A C atom (in C7H9Ru; bonded to 2 H and 2 C) of the adsorbed product of the step O-H* + Ru(EtCp)(dmpd) → O-Ru(EtCp)* + Hdmpd (dmpd = 2,4-dimethylpentadienyl) on α-cristobalite SiO2 (101) with silanol number α_OH = 4.9 nm⁻² (single silanols) (coverage 0.61 per nm²) was studied in PBEsol ΔSCF on r²SCAN+rVV10 geometries (remark: not checked against measurements; the product may have lower forms), where its core-level C 1s binding-energy shift (relative to C bonded to 2 H and 2 C in gaseous Ru(EtCp)(dmpd)) equals 0.09 eV.